First-principles data

| compound | symmetry | system | method | remark | result |
|---|---|---|---|---|---|
| quartz (silicon dioxide) | P3_221, No. 154 | Sn_Si–Na_i pair, energetically preferred configuration in each charge state | hybrid DFT (HSE06) | not checked against measurements | (0/1+) donor level above the valence band 4.81 eV |
| antipolar Pbca phase of Hf0.5Zr0.5O2 with Al and W substituted on 12.5% and 6.25% of the cation sites, respectively | - | no applied stress, one SQS realization with cell contents Hf13Zr13Al4W2O64 | r2SCAN+rVV10 | - | mean q_B(Al) 2.59 e; mean q_B(Hf) 2.73 e; mean q_B(Zr) 2.68 e; mean q_B(W) 3.13 e; mean q_B(O) -1.36 e |